HSEsol predicts that a LaRhNiSnAs(100) slab (P4/nmm) (6.4 Å film) (remark: doubtful: the cell's symmetry or starting geometry may have kept it from a lower structure) has a workfunction of 3.98 eV. r²SCAN gives the (110) surface of Ir5Rh (Amm2) (4.6 Å film) a workfunction of 5.29 eV. PBEsol predicts that the (001) surface of ScZr8 (I4/mmm) (8.8 Å film) has a workfunction of 3.88 eV. vdW-DF3-opt1 gives the (010) surface of La2PdGe2 (C2/m) (8.8 Å film) a workfunction of 3.38 eV. r²SCAN gives a CrB-type YSi(001) slab (22.8 Å film) a workfunction of 3.12 eV. r²SCAN gives a LaCoAl(100) slab (P21/c) (9.4 Å film) a workfunction of 2.62 eV. HSE06 gives a CaAu2AgAl2(11-20) slab (P-3m1) (8.9 Å film) a workfunction of 4.13 eV. BEEF-vdW predicts that a FeCo4Ni8(100) slab (C2/m) (11.7 Å film) has a workfunction of 4.69 eV. PBEsol gives a TiNi3Al4(100) slab (I4/mmm) (5.8 Å film) a workfunction of 4.62 eV. PBEsol gives a MnGaAl2(100) slab (I4/mmm) (7.5 Å film) a workfunction of 4.57 eV. PBEsol predicts that the (11-20) surface of V2S3 (R-3c) (11.2 Å film) (remark: doubtful) has a workfunction of 5.03 eV. HISS predicts that a (100) surface slab of CaNi2Ga2 (about 8 Å thick, with Sr for the outermost Ca) has a workfunction of 3.62 eV. BEEF-vdW gives the (100) surface of Sr2IrO3 (Immm) (5.5 Å film) a workfunction of 3.65 eV. r²SCAN predicts that a (110) surface slab of CaYS2 (about 11 Å thick ({100} on the underlying cubic axes), with Ba for the outermost Ca) (remark: doubtful) has a workfunction of 2.29 eV. r²SCAN predicts that a Mg3Ga(11-20) slab (P-6m2) (7.9 Å film) has a workfunction of 3.57 eV. HSE06 gives the (100) surface of Mg3La2Pd2 (C2/m) (14.4 Å film) a workfunction of 2.89 eV. HSE06 predicts that a MgTi2Pt2(100) slab (P4/mbm) (11.3 Å film) has a workfunction of 4.09 eV. HSE06 predicts that the (10-10) surface of Ti2ZnN (P63/mmc) (10.3 Å film) has a workfunction of 3.98 eV. LDA predicts that a HfPdNiAl(11-20) slab (P-6m2) (4.1 Å film) has a workfunction of 4.39 eV. PBEsol predicts that a sheet of Nb3Br8 has a workfunction of 4.36 eV. r2SCAN+SOC gives the (001) surface of InSn (Pmmn) (6.7 Å film) (remark: doubtful) a workfunction of 4.20 eV. HSE06 gives a Pd2Au2AgCu2(001) slab (C2/m) (5.9 Å film) (remark: doubtful) a workfunction of 4.42 eV. PBEsol predicts that the (100) surface of SrZn2AlSi (I4mm) (6.4 Å film) has a workfunction of 3.73 eV. PBEsol predicts that an ordered Hf0.5Ti0.5As0.5P0.5(11-20) slab (P-3m1) (7.2 Å film) has a workfunction of 4.22 eV.